Crystal & Space group & Theory & Remark & Result \\
\hline
Bi6GaO12 & R-3 & r²SCAN & the magnetic order is undecided & site magnetic moment (max.) 0.13 μ_B; magnetisation μ_0M 0.07 T; absolute spin polarisation at the Fermi level 3 %; lowest energy among non-FM spin configurations, referenced to FM 1 meV per magnetic atom \\
GaLa4Si3 & Pmm2 & r²SCAN & - & site magnetic moment (max.) 0.18 μ_B; magnetisation μ_0M 0.00 T; absolute spin polarisation at the Fermi level 0.00 % \\
BaNiO5Tm2 & Immm & r2SCAN+U & 4f moments left out & site magnetic moment (max.) 1.60 μ_B; magnetisation μ_0M 0.00 T; lowest energy among non-FM spin configurations, referenced to FM -61 meV per magnetic atom \\
Ge2MnTe4 & R-3m & r²SCAN & the magnetic order is undecided & site magnetic moment (max.) 3.93 μ_B; magnetisation μ_0M 0.00 T; absolute spin polarisation at the Fermi level 0.00 %; lowest energy among non-FM spin configurations, referenced to FM -7 meV per magnetic atom \\
La2GeSi2 & Cmcm & r2SCAN+rVV10 & the magnetic order is undecided & site magnetic moment (max.) 0.12 μ_B; magnetisation μ_0M 0.04 T; absolute spin polarisation at the Fermi level 29 % \\
Co8Fe4GaSi3 & R-3m & r²SCAN & - & site magnetic moment (max.) 3.06 μ_B; magnetisation μ_0M 1.51 T; absolute spin polarisation at the Fermi level 100 %; lowest energy among non-FM spin configurations, referenced to FM 90 meV per magnetic atom \\
RuTi3 & Fm-3m & r²SCAN & - & site magnetic moment (max.) 1.23 μ_B; magnetisation μ_0M 0.53 T; absolute spin polarisation at the Fermi level 1 %; lowest energy among non-FM spin configurations, referenced to FM 21 meV per magnetic atom \\
SrOsO3 & Pnma & r²SCAN & - & site magnetic moment (max.) 0.99 μ_B; magnetisation μ_0M 0.38 T; absolute spin polarisation at the Fermi level 90 %; lowest energy among non-FM spin configurations, referenced to FM 15 meV per magnetic atom \\
MgTb2 & I4/mmm & r²SCAN & 4f moments left out & site magnetic moment (max.) 0.21 μ_B; magnetisation μ_0M 0.11 T; absolute spin polarisation at the Fermi level 15 % \\
ErFe3(BO3)4 & R32 & r2SCAN+U & 4f moments left out & site magnetic moment (max.) 4.04 μ_B; magnetisation μ_0M 0.00 T; lowest energy among non-FM spin configurations, referenced to FM -25 meV per magnetic atom \\
B4MgV & P6/mmm & r²SCAN & - & site magnetic moment (max.) 0.81 μ_B; magnetisation μ_0M 0.00 T; absolute spin polarisation at the Fermi level 0.00 %; lowest energy among non-FM spin configurations, referenced to FM -54 meV per magnetic atom \\
Al4Fe5Si & P4/mmm & r²SCAN & the magnetic order is undecided & site magnetic moment (max.) 2.56 μ_B; magnetisation μ_0M 0.26 T; absolute spin polarisation at the Fermi level 22 %; lowest energy among non-FM spin configurations, referenced to FM -44 meV per magnetic atom \\
Dy6FeTe2 & P-62m & r2SCAN+rVV10 & 4f moments left out & site magnetic moment (max.) 2.46 μ_B; magnetisation μ_0M 0.04 T; absolute spin polarisation at the Fermi level 6 %; lowest energy among non-FM spin configurations, referenced to FM 52 meV per magnetic atom \\
Ni5Pd4 & I4/mmm & r²SCAN & - & site magnetic moment (max.) 0.98 μ_B; magnetisation μ_0M 0.56 T; absolute spin polarisation at the Fermi level 78 %; lowest energy among non-FM spin configurations, referenced to FM 63 meV per magnetic atom \\
GaHf4N2 & P63/mmc & r²SCAN & the magnetic order is undecided & site magnetic moment (max.) 0.07 μ_B; magnetisation μ_0M 0.06 T; absolute spin polarisation at the Fermi level 12 % \\
CuOSm3 & Cmcm & r²SCAN & 4f moments left out & site magnetic moment (max.) 0.03 μ_B; magnetisation μ_0M 0.03 T; absolute spin polarisation at the Fermi level 0.00 % \\
MgRuO4 & P21/c & r²SCAN & - & site magnetic moment (max.) 0.86 μ_B; magnetisation μ_0M 0.00 T; absolute spin polarisation at the Fermi level 0.00 %; lowest energy among non-FM spin configurations, referenced to FM -40 meV per magnetic atom \\
Mn4O8Pb & C2/m & r2SCAN+U & the magnetic order is undecided & site magnetic moment (max.) 3.36 μ_B; magnetisation μ_0M 0.89 T; lowest energy among non-FM spin configurations, referenced to FM 0.0 meV per magnetic atom \\
CaMnSe2 & P-4m2 & r²SCAN & - & site magnetic moment (max.) 4.30 μ_B; magnetisation μ_0M 0.00 T; lowest energy among non-FM spin configurations, referenced to FM -61 meV per magnetic atom \\
Al4Fe3Mn2 & P1 & r²SCAN & - & site magnetic moment (max.) 3.53 μ_B; magnetisation μ_0M 0.00 T; absolute spin polarisation at the Fermi level 0.00 %; lowest energy among non-FM spin configurations, referenced to FM -19 meV per magnetic atom \\
CuCd(AsO4)(OH) & Pnma & r2SCAN+U & - & site magnetic moment (max.) 0.74 μ_B; magnetisation μ_0M 0.00 T; lowest energy among non-FM spin configurations, referenced to FM -1 meV per magnetic atom \\
Cr2Te4Zn & Fd-3m & r²SCAN & - & site magnetic moment (max.) 3.14 μ_B; magnetisation μ_0M 0.38 T; absolute spin polarisation at the Fermi level 71 %; lowest energy among non-FM spin configurations, referenced to FM 11 meV per magnetic atom \\
Fe9Ti7O24 & P1 & r2SCAN+U & the magnetic order is undecided & site magnetic moment (max.) 3.93 μ_B; magnetisation μ_0M 0.77 T; lowest energy among non-FM spin configurations, referenced to FM -32 meV per magnetic atom \\
Ga2GeMn2 & C2/m & r²SCAN & - & site magnetic moment (max.) 3.08 μ_B; magnetisation μ_0M 0.00 T; absolute spin polarisation at the Fermi level 0.00 %; lowest energy among non-FM spin configurations, referenced to FM -34 meV per magnetic atom \\